First-principles data

BEEF-vdW run on Hf3ZrIn4N8 (No. 107) (remark: doubtful: it includes the strain energy of another functional's geometry) finished: energy of mixing from HfInN2 and ZrInN2 in the P4/nmm structure = -1.014 meV/atom